1. Mn3TeS8 (R-3m): HSE06 computed energy gap for one spin direction 1.57 eV
2. Ba2AmB6O12 (R-3, #148): r²SCAN shifted to the HSE06 gap computed energy difference ΔE (absorption onset minus band gap) 0.97 eV, direct-transition absorption onset at α = 10 × 10⁴ cm⁻¹ 3.05 eV, direct optical absorption coefficient α at λ = 589 nm 0.54 per μm, limiting efficiency of a 0.5-micrometre-thick solar cell based on the direct absorption spectrum 14.3 %
3. Pd4SnGe3 (Pm, #6): r2SCAN σ_abs/V for a small spherical nanoparticle in water at λ = 400–700 nm 14 μm²/μm³, σ_abs/V for a small spherical nanoparticle in water at λ = 700–1350 nm 5.3 μm²/μm³
4. AuInZrTe3 (Cmcm, #63): r²SCAN+rVV10 Zr quadrupolar coupling magnitude 22.7 MHz, highest NQR transition frequency for Zr 6.37 MHz
5. Ti5S8 (C2/m, #12): r2SCAN compression modulus 73 GPa
6. K3ZnNi2F9 (P4/mmm, #123): r²SCAN+U Ni quadrupolar coupling magnitude 1.55 MHz, highest NQR transition frequency for Ni 0.775 MHz
7. PaI3Br (C2/m): r²SCAN+rVV10 shifted to the HSE06 gap long-wavelength refractive index 1.98, optical permittivity ε_opt 3.93, real part of the complex refractive index at 589 nm 2.04, birefringence Δn at long wavelengths 0.206, birefringence value (Δn) at λ = 589 nm 0.238, Abbe number 22
8. MgCoZn (Imma, #74): r2SCAN volume dependence of the magnetic moment, ∂ln m/∂ln V 1.00, bulk modulus (K) 94.0 GPa